Calculated properties

r2SCAN+rVV10 gives an MFM capacitor of wurtzite-structure Al$_{0.67}$Sc$_{0.33}$N (0001) on Pt(111) and under Au(111), with the electrodes shorted (8 cation planes thick, ordered alloy with zigzag chains of the rarer cation, fcc Pt and fcc Au strained to fit the film, abrupt single-domain model, polarized away from the top interface) (remark: not checked against measurements) an out-of-plane electric field in the film (negative if it opposes the polarization) of -1.1 MV/cm.
r2SCAN+rVV10//rev-vdW-DF2 predicts that AlCl3 on Al/Rh-terminated RhAl(110) with 3.0 preadsorbed PF3 per nm² (slab area 1.01 × 10⁻¹⁴ cm² per cell) (remark: the same calculation in rev-vdW-DF2 missed its lab check on clean surfaces; it may split as it lands) has a change in adsorption energy from the clean surface (positive if weaker) of -0.02 eV.
r2SCAN meta-GGA predicts that an In atom (neighbours O at 2.11, 2.11, 2.18, 2.19 and 2.32 Å; H at 1.97 Å; nearest metal In at 3.22 Å; 1.97 Å from the defect) at an O vacancy holding one H (charge -1; as H on metal; the missing O was bonded to 3 In; nearest metals In at 1.7 Å, In at 2.3 Å, In at 2.5 Å, In at 3.0 Å and In at 3.0 Å) in amorphous In-Zn oxide (In:Zn = 2:1) (remark: not checked against measurements; a learned potential made the glass; the structure isn't a minimum in HSE06; it may ionize in a larger cell; metals trap two of the electrons, and in HSE06 such forms are almost never as stable as charge +1; without the cell's charged background, about 0.2 eV higher per unit of positive charge; with the core hole its sign may differ) has an initial-state In 1s binding-energy shift (relative to its element's mean in the defect-free film) of 0.15 eV and an initial-state In 1s binding-energy shift (relative to the same atom without the defect) of -0.35 eV.
ωB97X-D3(BJ) predicts that the gas-phase NiCl$_{2}$ + CH$_{3}$CH$_{2}$I → Ni(C$_{2}$H$_{5}$)Cl$_{2}$I oxidative addition transition state (reaction in the triplet state) has a magnitude of the imaginary frequency of 143 cm-1, a total Hirshfeld charge on the first reactant's atoms of -0.28 e and a net spin population on the first reactant's atoms of 1.99.
ωB97X-D3(BJ) predicts that the gas-phase reaction Mo(CO)5 + Si(OH)(OSiH3)3 → MoH(OSi(OSiH3)3)(CO)5 (second reactant: a molecular model of a lone silanol; surface modeled: silica) (remark: the path may end in a higher isomer of the product) has a zero-point contribution to the reaction enthalpy of -5.2 kJ/mol.
HSE06-D3(BJ)//r2SCAN+rVV10 gives the reaction La-O-H* + Zr(NMe2)4 → La-O-Zr(NMe2)3* + HNMe2 (next cycle's ligand exchange; following O-H* + LaCp3 → O-La(C5H5)2* + CpH and then O-La(C5H5)2* + H2O → O-La(C5H5)(OH)* + CpH and then O-La(C5H5)(OH)* + H2O → O-La(OH)2* + CpH; the grafted La is bonded to two O and two OH of the surface) on hydroxylated α-cristobalite SiO$_{2}$(101) (single silanols, 4.9 OH/nm²) (1.63 nm² supercell) (remark: the starting surface has a lower form) a lowest unoccupied level of the slab (after the step, with any gaseous product gone, relative to vacuum) of -0.94 eV.
r2SCAN on r2SCAN+rVV10 geometries predicts that the reaction Si-C + HCl → Si-Cl + H-C of one molecule with one Si-C bond in silicon oxycarbide (amorphous, 9 at% C, 0 at% H, model formula Si$_{42}$C$_{10}$O$_{64}$) (for a single site chosen for its low-energy transition state, bond length 1.97 Å, the Si under attack bound to 2 O and 2 C and the departing C to 4 Si, Si–C–Si angles to the bond 84°, 104° and 129°) (remark: not checked against measurements; the glass is a bond-switching model) has an energy of the molecule beside the bond before it reacts (relative to the free gas and the empty glass) of -0.07 eV.
LAK on r2SCAN geometries gives an In atom (bonded to 5 O; 2.59 Å from the defect) at interstitial H (charge +1; as a hydroxyl; nearest metals In at 2.4 Å, In at 2.6 Å, Ga at 2.8 Å, In at 2.8 Å and In at 3.0 Å) in indium gallium oxide (amorphous, 3 In per 1 Ga) (remark: such values missed their lab check, which had only other elements; a learned potential made the glass; includes a lasting rearrangement of the glass) a quadrupole coupling C_Q of ¹¹⁵In of -176 MHz.
optB88-vdW on rev-vdW-DF2 geometries predicts that an ordered monolayer of the phosphonic acid C7H9O3P (R-PO(OH)2 → RPO3H* + H*, R = benzyl, H* on a surface anion) on clean AlN(10$\bar{1}$0) surface (3.24 molecules/nm², 1 per cell) (remark: not checked against measurements; protons moved, so the layer isn't quite the equation's product) has a reaction energy per molecule (from the uncoated surface and the gas, negative if favourable) of -7.25 eV.
CCSD(T)//ωB97X-D3(BJ) gives gaseous SnF4(C2H4) (name: (ethylene)tetrafluorotin) (remark: not checked against measurements) a vertical ionization energy of 12.07 eV, an adiabatic ionization energy (the cation is in loosely held pieces) of 10.38 eV, a vertical electron affinity of 0.88 eV, an adiabatic electron affinity (the anion is in loosely held pieces) of 2.14 eV and an anion vertical detachment energy (the anion is in loosely held pieces) of 3.84 eV.
RPBE predicts that F diffusion along the Σ19 (116)[1-10] symmetric tilt grain boundary in bcc W (remark: the same calculation in r2SCAN missed its lab check) has an energy of the substitutional F above the most stable state of F there of 0.79 eV, an energy of the pair of substitutional F and a vacancy on W sites above the most stable state of F there of 0.73 eV and an energy of the interstitial F above the most stable state of F there of 0.00 eV.
r2SCAN meta-GGA predicts that N on Ge's site at the perfect screw dislocation in Ge in Fd-3m (Burgers vector 1/2⟨110⟩, line along ⟨110⟩, core structure: glide set, reconstructed with a double period, one defect per 16.1 Å of line) (remark: this method missed its lab check in Si; the clean dislocation would itself be charged) has a binding energy to the dislocation (positive if they attract, charge -1) of 1.61 eV.
ωB97M-V/SMD//B3LYP-D4 gives the first transition state in the aqueous cleavage of the Si-H bond of SiH(OH)2-H by water (3 further explicit waters, in pure water, associative path; at this point: Si-O forms and H transfer) a Si-H Wiberg bond order (bond to the leaving group) of 0.76, an intrinsic atomic orbital charge on the central Si of 1.38 e, an intrinsic atomic orbital charge on the leaving H of -0.30 e and a Si-O Wiberg bond order (forming bond) of 0.50.
transition-state theory on HSE06//r2SCAN+rVV10 with r2SCAN+rVV10's prefactor gives one Sn adatom on adsorbate-free wurtzite ZnO(10$\bar{1}$0) (remark: the same calculation in r2SCAN+rVV10 missed its lab check on barriers; the adatom is metastable, as it's lower once it enters or rearranges the surface; assumes that the spin changes freely along the path) a rate per path of hopping in the second easiest direction (25 °C) of 7.8e-11 s⁻¹, a rate per path of hopping in the second easiest direction (100 °C) of 3.6e-06 s⁻¹, a rate per path of hopping in the second easiest direction (250 °C) of 0.74 s⁻¹ and a rate per path of hopping in the second easiest direction (400 °C) of 660 s⁻¹.
G0W0@ωB97X-D3(BJ)//ωB97X-D3(BJ) predicts that gaseous BuPO3H2 (name: butylphosphonic acid) (remark: not checked against measurements) has a binding energy of occupied level 17 (counted from the highest, with levels of like energy grouped) of 20.4 eV, a binding energy of occupied level 18 (counted from the highest, with levels of like energy grouped) of 21.9 eV, a binding energy of occupied level 19 (counted from the highest, with levels of like energy grouped) of 24.1 eV, a binding energy of occupied level 20 (counted from the highest, with levels of like energy grouped) of 25.7 eV, a binding energy of occupied level 21 (counted from the highest, with levels of like energy grouped) of 29.9 eV and a binding energy of occupied level 22 (counted from the highest, with levels of like energy grouped) of 32.4 eV.
PBEsol ΔSCF on r2SCAN+rVV10 geometries predicts that a surface O atom (bonded to H and 2 Al, and to In of the adsorbate; donating an H bond to O; level with the adsorbate-free surface's top heavy atom) beside intact adsorbed In(NMe2)3 on hydroxylated α-Al$_{2}$O$_{3}$(0001) (15.3 bridging OH/nm²) (at a coverage of 0.73/nm²) (remark: its lab check passed, but had no case like this) has a core-level O 1s binding energy (from the vacuum level of the adsorbate-free surface, calibrated to one measured line) of 536.08 eV and a core-level O 1s binding-energy shift (relative to the substrate's own line) of 1.74 eV.